PBE0@PBE gives a two-dimensional crystal of GaInS2 (R3m, No. 160) (1 layer) (remark: doubtful) an E_vac − E_CBM of 3.53 eV. LDA gives KLi3Nb4O12 (R3) (remark: doubtful: it includes the strain energy of another functional's geometry) a mixing enthalpy with respect to R3c LiNbO3 and R3c KNbO3 of 49.27 meV/atom.